Calculated properties

We ran r²SCAN on the (100) surface of BaAg2In5 in Immm (ending in BaAg2In5 over BaAg2In5) and found that its azimuthally averaged tensile surface stress is 1.5 N/m.
We ran r2SCAN with HSE06 band edges on Ga on In's site in Ag2InGaS4 in I-4 (in the growth that favours it most) and found that its defect formation energy with EF halfway between the VBM and CBM is 0.08 eV.